Computed values

A-La$_{2}$O$_{3}$, complex formed by Al incorporated on the La sublattice and Sr incorporated on the La sublattice, charge 0, spin 1/2, about C1 symmetry, nucleus: La with 7 O at 2.36 to 2.78 Å, 2.71 Å from the atom with the most spin by HSE06 (remark: a lower, rearranged state exists; the isotropic part lacks core polarization) -> principal ¹³⁹La hyperfine coupling of smallest magnitude -11.0 MHz, ¹³⁹La A-tensor principal component (intermediate in magnitude) -12.0 MHz, ¹³⁹La A-tensor principal component (largest in magnitude) -16.1 MHz
monoclinic HfO$_{2}$ (P2$_{1}$/c), complex formed by C incorporated on the O sublattice and La incorporated on the Hf sublattice, charge 0, spin 1/2, on the O site with 4 Hf at a mean 2.20 Å, about C1 symmetry, nucleus: La with 6 O at 2.24 to 2.45 Å and 1 C at 2.56 Å, part of the defect, 2.56 Å from the atom with the most spin by HSE06 (remark: the isotropic part lacks core polarization) -> principal ¹³⁹La hyperfine coupling of smallest magnitude -10.8 MHz, ¹³⁹La A-tensor principal component (intermediate in magnitude) -15.8 MHz, ¹³⁹La A-tensor principal component (largest in magnitude) 42.7 MHz